KNaBeGeF6 in R3 by PET-MAD-S 1.6+D3(BJ) (machine-learned potential) -> volume 15.8 Å³/atom
LaCoIr in #74, at 10 GPa by LDA -> volume 15.8 Å³/atom
Ge4Si5C3 in #6, at 12 GPa by HSE06 -> volume 14.5 Å³/atom
RuPt2NiAl4 in #65, +1% biaxial strain in the (010) plane by PBEsol -> volume 13.5 Å³/atom
Bi2STeH2 in P-3m1 by WC -> volume 19.2 Å³/atom
In3AlP2Sb2 in #38, +2% uniaxial strain along [100] by PBEsol -> volume 28.6 Å³/atom
Sn3Si3N8 in #6 by LDA -> volume 13.0 Å³/atom
Sn2SeTe in #8, +1% uniaxial strain along [100] by rev-vdW-DF2 -> volume 30.2 Å³/atom